DFT results

Q: What does DFT-r2SCAN give for Zr5GaSb3 (space group P6_3/mcm, #193)?
A: The hyperbolic bandwidth is 0.00 eV and the ⟨ε_2^inter⟩ (800–2500 nm) is 42.

Q: What does DFT-r2SCAN give for La2AgIn8 (space group P4/mmm, #123)?
A: The hyperbolic bandwidth is 0.00 eV and the ⟨ε_2^inter⟩ (800–2500 nm) is 49.